## reaction Si₃H₈* → SiH₃SiH₂SiH₂* + H* on Ru/Si-terminated CsCl-type RuSi(110) precovered with 14.4 Si per nm², A = 0.97 nm²
RPBE//rev-vdW-DF2 results
energy of the transition state relative to the gas-phase reactant: 1.09 eV

## TiSi (titanium monosilicide) [#62], Mn diffusion via vacancies, on the Ti site, paired with a V_Ti, axes b < c < a
PBEsol on r2SCAN geometries results
remark: not checked against measurements
solute-vacancy binding energy (positive if they attract): 0.24 eV

## 2H-MoTe2 (P63/mmc) with C on 2.08% of the Te sites (5.4×10²⁰ cm⁻³), bulk layered crystal, periodic array of neutral dopants, at the undoped r2SCAN+rVV10 lattice
r2SCAN+rVV10 results
remark: not checked against measurements
mean linear lattice strain if the cell were freed: -0.162 %
lattice strain along c if the cell were freed: -0.004 %
lattice strain perpendicular to c if the cell were freed: -0.241 %
linear lattice strain per dopant density: -3.00 Å³
calculated change in the band gap from the dopants' lattice strain alone: 0.006 eV

## hydroxylated α-Al₂O₃(0001) surface bearing 15.3 bridging OH per nm², reaction O-H* + O-Al(OH)2* → (O)2Al(OH)* + H2O (condensation; following O-H* + AlMe3 → O-AlMe2* + CH4 and then O-AlMe2* + H2O → O-AlMe(OH)* + CH4 and then O-AlMe(OH)* + H2O → O-Al(OH)2* + CH4; the grafted Al is bonded to one O and one OH of the surface), simulation cell of area 1.37 nm²
rev-vdW-DF2//r2SCAN+rVV10 results
remark: not checked against measurements
activation barrier: 0.71 eV
reverse barrier (from the adsorbed products): 0.36 eV

## (V_O + F) complex near the SiO₂/Si₀.₇₅Ge₀.₂₅(001) interface with Si₀.₇₅Ge₀.₂₅ coherently strained to Si, depth in a-SiO₂ = 5.6 Å, relative to interface 1
HISS results
remark: one site in one model; shallow levels aren't counted
stable charge with the Fermi level at the VBM of Si0.75Ge0.25: 1 e
stable charge with the Fermi level at the CBM of Si0.75Ge0.25: 0.00 e

## beta-carborundum, Zn substitutional on Si, net spin moment: 3 μB for charge +1, 2 μB for charge 0
r2SCAN meta-GGA results
remark: such energies were too low in their lab check
vertical emission energy if radiative (electron capture at charge +1): 1.41 eV
vertical photoionization energy (hole release from charge +1): 0.31 eV

## H/AlN(000-1), reaction GaCH3(g) + H* → GaH(CH3)* (insertion in a surface bond) at a surface N atom, θ_H = 0.75 ML, cell area 1.00 nm²
HSE06-D3(BJ)//r2SCAN+rVV10 results
remark: not checked against measurements
adsorption energy before reaction (negative if bound): -1.37 eV
reaction energy (from the separated reactants to the product): -1.64 eV

## bixbyite In2O3 [Ia-3], Te on O's site, net spin 1 μB at charge +1 and 0 μB at charge 0
r2SCAN meta-GGA results
remark: one charge is never the lowest (negative U)
mass-weighted displacement ΔQ between the charge states (+1/0): 6.20 amu^½ Å
largest displacement of an atom between the charge states (+1/0): 0.34 Å

## YAl3N4 [Cm], Bi on Y's site, an ordered alloy
DD-RSH-CAM results
distance from the Bi atom to its nearest neighbour, N (charge +2): 2.04 Å
displacement of the Bi atom from the lattice site (charge +2): 0.04 Å
distance from the Bi atom to its nearest neighbour, N (charge +1): 2.11 Å
displacement of the Bi atom from the lattice site (charge +1): 0.06 Å
distance from the Bi atom to its nearest neighbour, N (charge 0): 2.17 Å
displacement of the Bi atom from the lattice site (charge 0): 0.07 Å

## C₂H₄ adsorbed on bare rutile-phase TiO₂(110), adsorbed as the whole molecule, 0.87 per square nanometre
r2SCAN+rVV10 results
deformation energy of the surface: 0.09 eV
deformation energy of the adsorbate: 0.01 eV
interaction energy of the deformed adsorbate and surface: -0.72 eV
nonlocal dispersion term of the adsorption energy: -0.23 eV
zero-point energy change on adsorption: 0.06 eV
highest harmonic wavenumber of the adsorbate: 3228 cm-1

## cubic scandium sesquioxide [#206], N–Mg complex (N_O–Mg_Sc), charge +1, C1 symmetry, atom: the defect's Mg, with 5 O and 1 N as neighbours
r2SCAN meta-GGA results
single-atom (Einstein) wavenumber (stiffest axis, with all other atoms held): 393 cm-1
single-atom (Einstein) wavenumber (middle axis, with all other atoms held): 368 cm-1
single-atom (Einstein) wavenumber (softest axis, with all other atoms held): 302 cm-1

## conversion of one adsorbed H₂O₂ to 2 adsorbed OH species on the rhodium (111) surface precovered by CO at an areal density of 9.9 per nm², A = 1.01 nm²
harmonic transition-state theory on r2SCAN+rVV10//rev-vdW-DF2 results
remark: the same calculation in rev-vdW-DF2 missed its lab check on clean surfaces' barriers; the slab's lower magnetic state isn't used
log10 of the forward rate constant in s⁻¹ (200 °C): 11.4
log10 of the forward rate constant in s⁻¹ (300 °C): 11.5
log10 of the forward rate constant in s⁻¹ (400 °C): 11.7
log10 of the backward rate constant in s⁻¹ (300 °C, per site at unit coverages): -11.7

## Ge(110), with one H on each top Ge atom, after adsorbing 4.4 HCl per nm², 1.36 nm² cell
HSE06//r2SCAN+rVV10 results
remark: a rebuilt layer, which a real surface needn't reach; r2SCAN+rVV10 missed its lab check on level shifts
highest occupied level of the slab's upper half (relative to vacuum): -5.68 eV
lowest unoccupied level of the slab's upper half (relative to vacuum): -4.05 eV

## amorphous In-Ga-O with In:Ga = 1:5, Ga atom (bonded to 4 O; 3.22 Å from the defect) at an O vacancy (charge 0; the missing O was bonded to 1 In and 2 Ga; nearest metals Ga at 1.5 Å, In at 1.8 Å, Ga at 2.3 Å, Ga at 3.2 Å and Ga at 3.4 Å)
HSE06 on r2SCAN geometries results
remark: such values missed their lab check; a learned potential made the glass
quadrupole coupling C_Q of ⁷¹Ga: -7.1 MHz

## SiH₃SiH₂SiH₂ adsorbed on Si-terminated Mo₃Si(110) precovered with 7.4 Br per nm², A = 1.35 nm²
optB88-vdW//rev-vdW-DF2 results
remark: the same calculation in rev-vdW-DF2 missed its lab check on clean surfaces
formation energy (against SiH4(g) and H2(g)): 0.18 eV

## TaN (tantalum(III) nitride) [#189], Iᵢ migration, in its stable configuration I displaces N and occupies its site, along [001], where diffusion is fastest
RPBE + harmonic transition-state theory on rescaled r2SCAN geometries and vibrations results
remark: not checked against measurements; the small cell strains the interstitial, raising its energy; the small cell strains the saddle, raising its energy; one saddle of the network is mostly a move of host atoms, with an assumed prefactor; a lower path may have been missed; most of the impurity would be trapped at vacancies, so a measured diffusivity would be lower
log10 of the diffusivity in m²/s (100 °C): -56.7
log10 of the diffusivity in m²/s (400 °C): -34.5
log10 of the diffusivity in m²/s (800 °C): -24.3
activation energy of diffusion (Arrhenius slope at 400 °C): 3.68 eV
log10 of the diffusion prefactor D0 in m²/s (400 °C): -7.0